## gas-phase ligand-exchange reaction SiH2Cl2 + Zn(C2H5)2 → SiHCl2CH2CH3 + ZnH(C2H5)
ωB97M-V//ωB97X-D3(BJ) results
remark: not checked against measurements
ΔH of reaction at 298 K: -46.7 kJ mol⁻¹
ΔG_rxn (100 °C, 1 bar): -43.9 kJ mol⁻¹
ΔG_rxn (200 °C, 1 bar): -43.8 kJ mol⁻¹
ΔG_rxn (300 °C, 1 bar): -43.8 kJ mol⁻¹
ΔG_rxn (400 °C, 1 bar): -43.9 kJ mol⁻¹

## a-In-Zn-O (cation ratio In:Zn = 1:3), O atom (of a hydroxyl; neighbours Zn at 2.16 Å (which has 4 O), In at 2.25 Å (5 O), Zn at 2.26 Å (5 O); H at 0.974 Å; 0.97 Å from the defect) at interstitial H (charge +1; as a hydroxyl; nearest metals Zn at 2.2 Å, Zn at 2.3 Å, In at 2.7 Å, In at 2.8 Å and Zn at 2.9 Å), 1 eV line broadening, absolute energy scale set by the measured peak of ZnO
LAK with a full core hole on r²SCAN geometries results
remark: not checked against measurements; a learned potential made the glass
O K-edge absorption intensity at the top of peak 1 of 2 (as a cross section): 1.59 Mb
cross section at the 2nd of 2 maxima in the O K-edge NEXAFS: 0.89 Mb

## W [Im-3m], in biaxial tension in (100), equal strains in the plane, free along its normal
r²SCAN results
out-of-plane strain at 9.5% biaxial strain: -7.2 %
out-of-plane strain at 10% biaxial strain: -8.5 %

## low-density non-crystalline InGaZnO4 (mass density 5.53 g/cm³), O atom (bonded to 1 In and 2 Zn; 3.51 Å from the defect) at interstitial H (charge -1; as a hydroxyl; nearest metals Zn at 2.3 Å, In at 2.5 Å, In at 2.6 Å, In at 3.0 Å and Ga at 3.5 Å)
r²SCAN results
remark: not checked against measurements; a learned potential made the glass; metals trap two of the electrons, and in HSE06 such forms are almost never as stable as charge +1; includes a lasting rearrangement of the glass; without the cell's charged background, about 0.2 eV higher per unit of positive charge; with the core hole its sign may differ
O 1s XPS binding energy shift (initial-state approximation) referenced to the mean of all O sites in the defect-free film: -0.67 eV
initial-state oxygen 1s core-electron binding energy minus that of the same atom without the defect: -0.31 eV